{"compound": "a-InGaZnO4 at a low density of 5.53 g/cm³", "system": "Zn atom (bonded to 4 O at 1.91 to 2.05 Å), defect-free, melt-quenched sample 1", "method": "LAK on r2SCAN geometries", "remark": "such values missed their lab check; a learned potential made the glass", "⁶⁷Zn NQCC (C_Q) [MHz]": 17.5}
{"compound": "AgAuTe4", "space_group": "P2/c", "system": "geometry optimized at the r²SCAN level, axis convention b < a < c", "method": "PBEsol", "remark": "without dispersion, so weakly bound layers or chains may lie too far apart; its Fermi surface is small, so slight doping could change this greatly; it has a gap, or nearly one, in some functional, so may be no metal", "mean Fermi velocity vF [×10⁵ m/s]": 3.72}
{"compound": "3C-SiC", "space_group": "F-43m", "system": "Cd on Si's site, charge +1, 3 unpaired electrons, no free-carrier scattering, 1e20 defects/cm³", "method": "PBEsol (partly with r2SCAN force constants) + T-matrix and Boltzmann transport", "remark": "the same calculation in r2SCAN missed its lab check on dopants that give free carriers; the defect's scattering is probably a little low; leaves out scattering by the defect's spin or reorientation; may not be converged in the phonon mesh; from a small supercell, whose images affect the defect strongly; sensitive to a small gap between the defect's levels", "lattice thermal conductivity at room temperature with a boundary scattering length of 20 nm [W m-1 K-1]": 28.8, "lattice thermal conductivity at room temperature with a boundary scattering length of 100 nm [W m-1 K-1]": 61.4, "lattice thermal conductivity at room temperature with a boundary scattering length of 1000 nm [W m-1 K-1]": 95.8}
{"compound": "bare W(110)", "system": "tricarbonyl(trimethylenemethane)ruthenium adsorbed, 1.13 nm² cell", "method": "transition-state theory on rev-vdW-DF2//r2SCAN+rVV10", "remark": "this method missed its lab check on desorption; the adsorbed molecule has a nearly broken bond", "kB T² d ln k_des/dT for molecular desorption at 250 °C [eV]": 5.48, "log10 of the molecular desorption rate constant in s⁻¹ at 150 °C": -44.6, "log10 of the molecular desorption rate constant in s⁻¹ at 250 °C": -32.0, "log10 of the molecular desorption rate constant in s⁻¹ at 350 °C": -23.6, "log10 of the molecular desorption rate constant in s⁻¹ at 450 °C": -17.5}